Compound & Symmetry & Functional & Remark & Result \\
\hline
monoclinic GaSb₄As₅ & Cm & r2SCAN & doubtful & hole eff. mass (directional harmonic avg.) 0.701 mₑ \\
orthorhombic B₃NP₂ & Imm2 & GLLB-SC & - & hole eff. mass (directional harmonic avg.) 0.302 mₑ \\
tetragonal Al₃PAs₂ & I-4m2 & mTASK & - & hole eff. mass (directional harmonic avg.) 0.339 mₑ \\
tetragonal Ag₂MgGeS₄ & P-42m & PBEsol & doubtful & hole eff. mass (directional harmonic avg.) 1.476 mₑ \\
GaAl4PN4 & P1 & LMBJ & doubtful & hole eff. mass (directional harmonic avg.) 1.416 mₑ \\
NaZnP & P63/mmc & PBEsol & - & hole eff. mass (directional harmonic avg.) 0.202 mₑ; VRH shear modulus G 30.28 GPa; Hill-averaged Young's modulus 74.17 GPa; Poisson's ratio (Hill) 0.225; v_L (polycrystal) 5.042 km s⁻¹ \\
tetragonal TiCdAg₂Te₄ & I-42m & TM & - & hole eff. mass (directional harmonic avg.) 0.716 mₑ \\
rhombohedral ordered Mg₀.₂Cd₀.₈S & R3m & PBEsol & - & hole eff. mass (directional harmonic avg.) 0.369 mₑ; VRH shear modulus G 17.66 GPa; Hill-averaged Young's modulus 48.29 GPa; elastic constant C11 90.30 GPa; elastic constant C12 48.74 GPa \\
tetragonal TaTl₂SI₅ & I4mm & optB88-vdW & doubtful & hole eff. mass (directional harmonic avg.) 0.766 mₑ \\
monoclinic Ca₂Sr₂IBr₇ & Cm & LDA & - & hole eff. mass (directional harmonic avg.) 0.807 mₑ \\
monoclinic GaAlLi₂I₈ & C2 & r²SCAN+D3(BJ) & doubtful & hole eff. mass (directional harmonic avg.) 1.434 mₑ \\
Na2K3Br5 & C2/m & r2SCAN & - & hole eff. mass (directional harmonic avg.) 1.336 mₑ \\
monoclinic Tl₃Ca₃Se₂SCl₃ & Cm & LDA & - & hole eff. mass (directional harmonic avg.) 0.560 mₑ; CaTlSeCl–CaTlSCl mixing energy (R3m endmembers as reference) -0.322 meV atom⁻¹ \\
orthorhombic Al₃TlInSb₅ & Imm2 & LDA & - & hole eff. mass (directional harmonic avg.) 0.072 mₑ \\
cubic Sc₂CdO₄ & Fd-3m & PBEsol & doubtful & hole eff. mass (directional harmonic avg.) 0.867 mₑ \\
triclinic In₂CuAgSeS₃ & P1 & r2SCAN & - & hole eff. mass (directional harmonic avg.) 0.258 mₑ; highest zone-center phonon frequency of the computed cell 310.7 cm^-1; AgCuIn₂Se₄–AgCuIn₂S₄ mixing energy (I-4 endmembers as reference) 1.886 meV atom⁻¹ \\
rhombohedral ZnHg₂Sn₂S₅ & R3m & r2SCAN & doubtful: the gap is so narrow that the bands may be inverted & hole eff. mass (directional harmonic avg.) 0.285 mₑ \\
trigonal MoAl₂Sr₃O₉ & P-3m1 & r²SCAN+D3(BJ)-ATM & - & hole eff. mass (directional harmonic avg.) 1.124 mₑ \\
monoclinic Cd₂GeO₄ & C2/m & r2SCAN & - & hole eff. mass (directional harmonic avg.) 1.806 mₑ \\
cubic Zn₃PbSe₄ & P-43m & TM & doubtful: the gap is so narrow that the bands may be inverted & hole eff. mass (directional harmonic avg.) 0.653 mₑ \\
SrLa2F8 & C2/m & PBEsol & doubtful & hole eff. mass (directional harmonic avg.) 1.824 mₑ \\
MgBeCd4Se2Te4 & C2 & PBEsol & - & hole eff. mass (directional harmonic avg.) 0.220 mₑ; VRH shear modulus G 16.50 GPa; Hill-averaged Young's modulus 44.21 GPa; highest zone-center phonon frequency of the computed cell 426.7 cm^-1; BeCd₂SeTe₂–MgCd₂SeTe₂ mixing energy (Imm2 endmembers as reference) -11.54 meV atom⁻¹; Poisson's ratio (Hill) 0.340 \\
Ti2Si3C5 & Imm2 & HSE06 & doubtful & hole eff. mass (directional harmonic avg.) 0.752 mₑ \\
triclinic Ga₂AgCuS₂Se₂ & P1 & HLE17 & - & hole eff. mass (directional harmonic avg.) 0.522 mₑ \\
CaWSeO3 & P1 & PBEsol & doubtful & hole eff. mass (directional harmonic avg.) 0.909 mₑ \\
Rb2K2CdP2 & R-3m & TASK & - & hole eff. mass (directional harmonic avg.) 2.865 mₑ \\
monoclinic Mg₂BN₂Cl & C2/c & PBEsol & - & hole eff. mass (directional harmonic avg.) 1.730 mₑ; VRH shear modulus G 24.56 GPa; Hill-averaged Young's modulus 65.96 GPa; Poisson's ratio (Hill) 0.343; v_L (polycrystal) 6.699 km s⁻¹ \\
tetragonal WLiRbO₄ & I-4 & PBEsol & doubtful & hole eff. mass (directional harmonic avg.) 4.460 mₑ \\
monoclinic Pb₂ZnBr₅Cl & Cm & r2SCAN & - & hole eff. mass (directional harmonic avg.) 1.091 mₑ \\
tetragonal Zr₂BiKO₆ & P4mm & r2SCAN & doubtful & hole eff. mass (directional harmonic avg.) 1.940 mₑ \\
hexagonal ZrMgSe₂ & P6₃/mmc & PBEsol & - & hole eff. mass (directional harmonic avg.) 0.349 mₑ \\
tetragonal Cd₂SiGeP₄ & I-4 & OFR2 & - & hole eff. mass (directional harmonic avg.) 0.254 mₑ \\